When the recoil ejection of Mo from the surface of initially adsorbate-free Mo(100) slab with F added at an areal density of 5.1 nm⁻² (kick along the outward normal to the Mo atom, which has 9 Mo-Mo and 1 Mo-F bonds to the surface and lies 1.48 Å below the highest atom, 0.79 nm² cell at 0 K) is calculated with r2SCAN+rVV10 on r2SCAN geometries (remark: the same calculation in r2SCAN missed its lab check on differences between elements' cohesive energies; r2SCAN probably overstates the slab's magnetism), the unrelaxed binding energy of Mo (cost of removal as a neutral atom, all atoms fixed) is 7.20 eV.